Simulation summary

| Compound | Space group | System | Theory | Remark | Result |
|---|---|---|---|---|---|
| ZnMg$_3$O$_4$ | P2/m, No. 10 | - | SevenNet-0 (machine-learned potential) | - | volume 9.8 Å³ per atom |
| CaMgCl4 | P4/mmm | - | PET-MAD-S 1.6 (machine-learned potential) | - | formation energy -2.25 eV per atom |
| Pt$_3$SSe$_5$ | - | two-dimensional (2D) nanosheet | DFT-PBEsol | doubtful | hole mass (harmonic mean over directions) 3.506 m_e |
| In$_4$Se$_3$S | P$\bar{6}$m2, No. 187 | - | DFT (LDA) | doubtful: it includes the strain energy of another functional's geometry | energy relative to the P3m1 order with 17% unlike pairs -0.024 meV/atom |
| rutile TiO2 | P42/mnm | -2.4% biaxial strain in the (100) plane | DFT-PBE | - | energy relative to the unstrained cell 11.71 meV/atom; mean in-plane stress, positive in tension -7.286 GPa |
| CuGaSSe | Cc | +2.4% biaxial strain in the (100) plane, other dimensions held | AM05+U | - | hole mass (harmonic mean over directions) 0.314 m_e; energy relative to the unstrained cell 11.18 meV/atom; mean in-plane stress, positive in tension 3.600 GPa |
| Cu$_2$Sn$_3$CdO$_6$ | P4mm, No. 99 | - | PBE+D3(BJ) | - | lattice constant a 3.885 Å; lattice constant c 11.73 Å; density 6.488 g/cm³; mean distance to the nearest neighbour 2.108 Å; shortest distance from Sn to its first shell of neighbours 2.222 Å; longest distance from Sn to its first shell of neighbours 2.304 Å |
| θ-Al2O3 | C2/m | -3% biaxial strain in the (001) plane | DFT-PBEsol | - | longest distance from O to its first shell of neighbours 1.947 Å; strain normal to the (001) plane 2.042 % |
| TiCdO$_3$ | Imma, No. 74 | fixed ZnTiO$_3$ cell | DFT-PBEsol | - | electron effective mass 0.69 electron masses |
| Co2Te3 | R-3 | - | MACE-MPA-0 (machine-learned potential) | - | elastic constant C44 36.20 GPa; Poisson's ratio (Hill average) 0.281; longitudinal speed of sound in a polycrystal 3.891 km/s; transverse speed of sound in a polycrystal 2.148 km/s; elastic Debye temperature 258.5 K |
| Al$_6$VY | Cmcm, No. 63 | ordered, space group Amm2, 100% unlike pairs | PET-OMAD-S (machine-learned potential) | - | volume 16.7 Å³ per atom |
| Mo3CrN4 | C2/m | +1.5% uniaxial strain along [0001] | DFT-PBEsol | - | volume 9.4 Å³ per atom |